DFT results

crystal, case, theory, remark, result
conversion of adsorbed CCHCH₂CCCH₂CH₂CHO and adsorbed oxygen into adsorbed CCHCH₂CCCH₂CH₂CO and adsorbed OH on Ru(0001), -, optB88-vdW//rev-vdW-DF2, not checked against measurements, reaction energy with each species adsorbed separately 0.25 eV
amorphous SiO2 with 4.1 OH per nm², "reaction O-H* + TiBr4 → O-TiBr3* + HBr, 1.45 nm² cell", r²SCAN+rVV10, not checked against measurements; one patch of a glass that a learned potential made; the slab has a lower form, "ΔE, separated reactants → adsorbed products -0.35 eV; reaction energy to the fully separated products, referenced to the separated reactants -0.01 eV; E_des of the gaseous product 0.34 eV"
clean Mo(110) surface, "reaction Hacac → C5H7O2* + H* (by C-H scission; Hacac = acetylacetone (enol)), 1.12 nm² surface unit cell", rev-vdW-DF2//r²SCAN+rVV10, not checked against measurements, "energy change from isolated reactants to adsorbed products, surface annealed -3.11 eV"
conversion of adsorbed CH₂CN and adsorbed oxygen into adsorbed CHCN and adsorbed OH on Cu(111), -, RPBE//rev-vdW-DF2, not checked against measurements, reaction energy with each species adsorbed separately 0.25 eV
bond scission of adsorbed CH₃CO that gives CH₃C* and O* on nickel (111), -, optB88-vdW//rev-vdW-DF2, not checked against measurements, reaction energy with each species adsorbed separately -0.49 eV
the reaction O2* → 2 O* on Rh(111) precovered with 1.9 (Cp) per nm², 1.57 nm² cell, rev-vdW-DF2, not checked against measurements, reaction energy with each species adsorbed separately -2.54 eV
(111)-oriented TiN terminated by a full monolayer of fluorine instead of the next plane of nitrogen, "reaction F* + BuSH → SBu* + HF (BuSH = butanethiol), 0.93 nm² surface unit cell", optB88-vdW//r²SCAN+rVV10, not checked against measurements, "ΔE, separated reactants → adsorbed products -0.26 eV; reaction energy to the fully separated products, referenced to the separated reactants 0.08 eV; E_des of the gaseous product 0.34 eV"